When AlLaZn<sub>3</sub> in No. 107 is calculated with DFT-PBEsol, the calculated band gap is 0.00 eV.
When Sr3Li2Fe2O5Se2 in I4/mmm is calculated with DFT (LDA), the calculated band gap is 0.00 eV.
We ran DFT-r2SCAN on Cs<sub>2</sub>RbS<sub>2</sub>Se<sub>2</sub>Ta in No. 37 and found that its calculated band gap is 2.86 eV.
When ordered AlAs<sub>0.8</sub>Sb<sub>0.2</sub> in No. 44 is calculated with DFT-HSE06, the calculated band gap is 1.54 eV.